According to WC, the (110) AlRhIrMg surface (space group F-43m) (thickness t = 10.7 Å) (remark: doubtful) has a density of states within about 0.2 eV of the Fermi level of 0.459 states/eV per atom.
At the optPBE-vdW level, the (100) SnTi3 surface (space group I4/mmm) (thickness t = 6.0 Å) shows a density of states within about 0.2 eV of the Fermi level of 1.435 states/eV per atom.
According to SG4, Cd3ZnHg2S2Se4 (space group P1) has a volume of 26.2 Å³/atom.
According to r2SCAN+D3(BJ), neutral antisite Si on the Cl sublattice (Si_Cl) (site 1 of 2) in SiCl2 (space group Pnma) (24-site supercell) has a net spin moment of the cell of 1 μB and a largest spin moment on one atom of 0.358 μB.
At the PET-OMat-S+D3(BJ) (machine-learned potential) level, Pd2Ba2SeS3 (space group Pm) shows a volume of 25.8 Å³/atom.
At the r2SCAN level, the (110) surface of Ca3Mg2Ag (space group P4/mmm) (7.9 Å film) shows a work function of 2.94 eV.
At the r2SCAN-L level, RhAu8 (space group I4/mmm) shows a density of states within about 0.2 eV of the Fermi level of 0.489 states/eV per atom.
At the TASK level, the (11-20) surface of PbCd2STe2 (space group P3m1) (9.3 Å film) shows an electron affinity of 2.47 eV.
According to HSE06, Be4NaAs3 (space group R-3m) has a calculated widest gap near the Fermi level of 1.205 eV and a calculated gap between filled and empty levels of 1.205 eV.
At the r2SCAN+SOC level, TaNbW2C3 (space group R3m) shows a density of states within about 0.4 eV of the Fermi level of 0.432 states/eV per atom.
According to r2SCAN+rVV10, the (10-10) Cr4Mo3V2 surface (space group P-3m1) (thickness t = 14.5 Å) has a density of states within about 0.2 eV of the Fermi level of 0.636 states/eV per atom.
According to HSE06, the (111) Bi3Ba surface (space group Pm-3m) (thickness t = 8.8 Å) (remark: doubtful: it includes the strain energy of another functional's geometry) has a surface energy of 0.30 J/m2.
At the MACE-MPA-0 (machine-learned potential) level, Ru5NbTi4 (space group P4/mmm) (remark: without LO-TO splitting) shows a highest zone-center phonon frequency of 337 cm-1.
According to HISS, CaZnPH (space group P63mc) has a calculated smallest direct gap of 3.257 eV and a hole mass (harmonic mean over directions) of 0.404 m_e.
At the r2SCAN level, a neutral Co-on-Fe antisite in FeCo2 (space group P4/mmm) (24-atom cell, Fe-rich) shows a formation energy of 0.64 eV.
At the LDA level, the (110) surface of In2AsSb (space group I-42d) (8.9 Å film) (remark: doubtful: it includes the strain energy of another functional's geometry) shows a surface energy of 0.56 J/m2.